DFT results

DFT (r2SCAN) run on LaSi2 (P42/mmc) finished: ΔE_f = -0.69 eV/atom; vs experiment: LaSi2 (I41/amd): formation enthalpy = -183 kJ/mol (298 K)
DFT (r2SCAN) run on rock-salt scandium monoxide finished: ΔE_f = -3.12 eV/atom
r2SCAN+rVV10 run on Ge4 Nb16 Rb1 Te16 (C2/m) finished: ΔE_f = -0.63 eV/atom
DFT (r2SCAN) run on C1 N2 Pb2 Sc4 (P-3m1) finished: ΔE_f = -1.14 eV/atom